Calculated properties

With HSE06 on r2SCAN geometries, we obtain for a Ga atom (neighbours O at 1.83, 1.83 and 1.88 Å; H at 1.56 Å; nearest metal Zn at 2.88 Å; 1.56 Å from the defect) at an O vacancy holding one H (charge 0; as H on metal; the missing O was bonded to 2 Ga and 1 Zn; nearest metals Ga at 1.7 Å, Zn at 1.9 Å, Ga at 1.9 Å, Ga at 2.9 Å and Zn at 3.5 Å) in amorphous In-Ga-Zn-O (In:Ga:Zn = 1:3:2) (remark: not checked against measurements; a learned potential made the glass; this method's Ga and In couplings were 30 to 70% too small in two measured radicals; the isotropic part lacks core polarization; this form is never the stable one in HSE06) a ⁶⁹Ga isotropic hyperfine coupling constant of 491 MHz, a ⁶⁹Ga principal HFCC (smallest in magnitude) of 471 MHz, a ⁶⁹Ga hyperfine coupling A_yy (intermediate-magnitude principal value) of 472 MHz and a principal ⁶⁹Ga HFCC (largest in magnitude) of 529 MHz.
With LAK on r2SCAN geometries, we obtain for a Ga atom (neighbours O at 1.83, 1.84, 1.88 and 1.94 Å; nearest metal Ga at 2.80 Å; 2.63 Å from the defect) at interstitial H (charge 0; as H on metal; nearest metals Ga at 2.1 Å, Ga at 2.1 Å, Ga at 2.6 Å, Ga at 3.0 Å and Ga at 3.1 Å) in In-Ga-O in the amorphous phase (In:Ga at. ratio 1:5) (remark: a learned potential made the glass; the isotropic part lacks core polarization; this form is never the stable one in HSE06) a ⁶⁹Ga isotropic hyperfine coupling constant of -28.2 MHz, a ⁶⁹Ga principal HFCC (smallest in magnitude) of -27.5 MHz, a ⁶⁹Ga hyperfine coupling A_yy (intermediate-magnitude principal value) of -27.9 MHz and a principal ⁶⁹Ga HFCC (largest in magnitude) of -29.1 MHz.
With HSE06 on r2SCAN geometries, we obtain for a Ga atom (neighbours O at 1.89, 1.93, 1.94, 1.99 and 2.06 Å; nearest metal Zn at 2.69 Å; 3.8 Å from the defect) at an O vacancy (charge +1; the missing O was bonded to 3 Ga; nearest metals Ga at 1.6 Å, Ga at 1.7 Å, Ga at 2.6 Å, Ga at 3.3 Å and Ga at 3.4 Å) in Ga-Zn-O in the amorphous phase (Ga:Zn at. ratio 5:1) (remark: not checked against measurements; a learned potential made the glass; the structure isn't a minimum in HSE06; this method's Ga and In couplings were 30 to 70% too small in two measured radicals; the isotropic part lacks core polarization; this form is never the stable one in HSE06) a ⁶⁹Ga isotropic hyperfine coupling constant of -9.7 MHz, a ⁶⁹Ga principal HFCC (smallest in magnitude) of -9.2 MHz, a ⁶⁹Ga hyperfine coupling A_yy (intermediate-magnitude principal value) of -9.8 MHz and a principal ⁶⁹Ga HFCC (largest in magnitude) of -10.0 MHz.
Calculations on a Ga atom (neighbours O at 1.83, 1.84, 1.86 and 1.88 Å; nearest metal Zn at 2.99 Å; 3.95 Å from the defect) at an O vacancy (charge +1; the missing O was bonded to 2 Ga and 1 Zn; nearest metals Ga at 1.6 Å, Zn at 1.7 Å, Ga at 2.1 Å, Zn at 3.6 Å and Zn at 3.6 Å) in amorphous InGaZnO4 (cooled at 3 K/ps) with LAK on r2SCAN geometries (remark: not checked against measurements; a learned potential made the glass; the isotropic part lacks core polarization; this form is never the stable one in HSE06) yield a ⁶⁹Ga isotropic hyperfine coupling constant of 37.2 MHz, a ⁶⁹Ga principal HFCC (smallest in magnitude) of 34.3 MHz, a ⁶⁹Ga hyperfine coupling A_yy (intermediate-magnitude principal value) of 34.7 MHz and a principal ⁶⁹Ga HFCC (largest in magnitude) of 42.7 MHz.
Calculations on a Ga atom (neighbours O at 1.85, 1.95, 1.97 and 2.01 Å; nearest metal Ga at 2.88 Å; 1.67 Å from the defect) with the most spin in its sphere at an O vacancy (charge +1; the missing O was bonded to 3 Ga; nearest metals Ga at 1.7 Å, Ga at 1.9 Å, Ga at 2.5 Å, Ga at 3.0 Å and Ga at 3.5 Å) in amorphous Ga2O3 with HSE06 on r2SCAN geometries (remark: not checked against measurements; a learned potential made the glass; this method's Ga and In couplings were 30 to 70% too small in two measured radicals; the isotropic part lacks core polarization; this form is never the stable one in HSE06) yield a ⁶⁹Ga isotropic hyperfine coupling constant of 1384 MHz, a ⁶⁹Ga principal HFCC (smallest in magnitude) of 1328 MHz, a ⁶⁹Ga hyperfine coupling A_yy (intermediate-magnitude principal value) of 1329 MHz and a principal ⁶⁹Ga HFCC (largest in magnitude) of 1494 MHz.
With LAK on r2SCAN geometries, we obtain for a Ga atom (neighbours O at 1.83, 1.86, 1.86 and 1.89 Å; nearest metal Ga at 2.82 Å; 2.0 Å from the defect) at an O vacancy (charge +1; the missing O was bonded to 1 In and 2 Ga; nearest metals Ga at 1.8 Å, Ga at 2.0 Å, In at 3.1 Å, Ga at 3.2 Å and Zn at 3.3 Å) in amorphous In-Ga-Zn-O (In:Ga:Zn = 1:4:1) (remark: not checked against measurements; a learned potential made the glass; the isotropic part lacks core polarization; this form is never the stable one in HSE06) a ⁶⁹Ga isotropic hyperfine coupling constant of 78.0 MHz, a ⁶⁹Ga principal HFCC (smallest in magnitude) of 65.0 MHz, a ⁶⁹Ga hyperfine coupling A_yy (intermediate-magnitude principal value) of 68.0 MHz and a principal ⁶⁹Ga HFCC (largest in magnitude) of 101 MHz.
Calculations on a Ga atom (neighbours O at 1.87, 1.88, 1.90 and 1.91 Å; nearest metal In at 3.14 Å; 4.4 Å from the defect) at an O vacancy (charge +1; the missing O was bonded to 4 In; nearest metals In at 2.1 Å, In at 2.2 Å, In at 2.3 Å, In at 2.7 Å and Ga at 3.6 Å) in In-Ga-O in the amorphous phase (In:Ga at. ratio 2:1) with LAK on r2SCAN geometries (remark: not checked against measurements; a learned potential made the glass; the isotropic part lacks core polarization; this form is never the stable one in HSE06) yield a ⁶⁹Ga isotropic hyperfine coupling constant of 55.5 MHz, a ⁶⁹Ga principal HFCC (smallest in magnitude) of 52.8 MHz, a ⁶⁹Ga hyperfine coupling A_yy (intermediate-magnitude principal value) of 53.2 MHz and a principal ⁶⁹Ga HFCC (largest in magnitude) of 60.6 MHz.
With HSE06 on r2SCAN geometries, we obtain for a Ga atom (neighbours O at 1.82, 1.83, 1.84 and 1.88 Å; H at 2.08 Å; nearest metal Zn at 2.87 Å; 2.0 Å from the defect) at an O vacancy holding two H (charge +1; as two H on metals; the missing O was bonded to 2 Ga and 1 Zn; nearest metals Ga at 2.0 Å, Zn at 2.0 Å, Ga at 2.4 Å, Zn at 3.1 Å and Ga at 3.2 Å) in Ga-Zn-O in the amorphous phase (Ga:Zn at. ratio 1:1) (remark: a learned potential made the glass; the structure isn't a minimum in HSE06; this method's Ga and In couplings were 30 to 70% too small in two measured radicals; the isotropic part lacks core polarization; this form is never the stable one in HSE06) a ⁶⁹Ga isotropic hyperfine coupling constant of -63.3 MHz, a ⁶⁹Ga principal HFCC (smallest in magnitude) of -50.3 MHz, a ⁶⁹Ga hyperfine coupling A_yy (intermediate-magnitude principal value) of -67.4 MHz and a principal ⁶⁹Ga HFCC (largest in magnitude) of -72.1 MHz.
With LAK on r2SCAN geometries, we obtain for a Ga atom (neighbours O at 1.81, 1.82, 1.85 and 1.89 Å; nearest metal Ga at 2.99 Å; 2.25 Å from the defect) at interstitial H (charge 0; as H on metal; nearest metals In at 2.0 Å, In at 2.2 Å, Ga at 2.3 Å, In at 2.5 Å and In at 3.3 Å) in amorphous In-Ga-Zn-O (In:Ga:Zn = 4:2:3) (remark: a learned potential made the glass; the isotropic part lacks core polarization; this form is never the stable one in HSE06) a ⁶⁹Ga isotropic hyperfine coupling constant of -42.7 MHz, a ⁶⁹Ga principal HFCC (smallest in magnitude) of -40.4 MHz, a ⁶⁹Ga hyperfine coupling A_yy (intermediate-magnitude principal value) of -42.4 MHz and a principal ⁶⁹Ga HFCC (largest in magnitude) of -45.3 MHz.
Calculations on a Ga atom (neighbours O at 1.83, 1.85 and 1.87 Å; nearest metal Zn at 3.01 Å; 1.8 Å from the defect) with the most spin in its sphere at an O vacancy (charge +1; the missing O was bonded to 1 Ga and 3 Zn; nearest metals Zn at 1.8 Å, Ga at 1.8 Å, Zn at 2.4 Å, Zn at 2.7 Å and Zn at 3.3 Å) in amorphous In-Ga-Zn oxide (In:Ga:Zn = 1:3:6) with HSE06 on r2SCAN geometries (remark: not checked against measurements; a learned potential made the glass; this method's Ga and In couplings were 30 to 70% too small in two measured radicals; the isotropic part lacks core polarization; this form is never the stable one in HSE06) yield a ⁶⁹Ga isotropic hyperfine coupling constant of 1434 MHz, a ⁶⁹Ga principal HFCC (smallest in magnitude) of 1367 MHz, a ⁶⁹Ga hyperfine coupling A_yy (intermediate-magnitude principal value) of 1368 MHz and a principal ⁶⁹Ga HFCC (largest in magnitude) of 1566 MHz.
With HSE06 on r2SCAN geometries, we obtain for a Ga atom (neighbours O at 1.87, 1.90, 1.92, 2.01 and 2.02 Å; nearest metal Ga at 2.88 Å; 5.08 Å from the defect) at an O vacancy (charge +1; the missing O was bonded to 1 In, 2 Ga and 1 Zn; nearest metals Ga at 1.8 Å, In at 2.4 Å, Ga at 2.4 Å, Zn at 2.4 Å and Ga at 3.5 Å) in amorphous In-Ga-Zn-O (In:Ga:Zn = 1:2:1) (remark: not checked against measurements; a learned potential made the glass; this method's Ga and In couplings were 30 to 70% too small in two measured radicals; the isotropic part lacks core polarization; this form is never the stable one in HSE06) a ⁶⁹Ga isotropic hyperfine coupling constant of 44.6 MHz, a ⁶⁹Ga principal HFCC (smallest in magnitude) of 42.8 MHz, a ⁶⁹Ga hyperfine coupling A_yy (intermediate-magnitude principal value) of 43.0 MHz and a principal ⁶⁹Ga HFCC (largest in magnitude) of 47.9 MHz.
With r2SCAN, we obtain for a Ga atom (neighbours O at 1.84, 1.86, 1.91 and 1.93 Å; nearest metal Ga at 3.23 Å; 4.41 Å from the defect) at an O vacancy (charge +1; the missing O was bonded to 3 In and 1 Ga; nearest metals Ga at 1.8 Å, In at 2.3 Å, In at 2.6 Å, In at 2.7 Å and Ga at 3.6 Å) in amorphous In-Ga oxide (In:Ga = 1:1) (remark: not checked against measurements; a learned potential made the glass; this method's Ga and In couplings were 30 to 70% too small in two measured radicals; the isotropic part lacks core polarization; this form is never the stable one in HSE06) a ⁶⁹Ga isotropic hyperfine coupling constant of 101 MHz, a ⁶⁹Ga principal HFCC (smallest in magnitude) of 97.0 MHz, a ⁶⁹Ga hyperfine coupling A_yy (intermediate-magnitude principal value) of 97.0 MHz and a principal ⁶⁹Ga HFCC (largest in magnitude) of 108 MHz.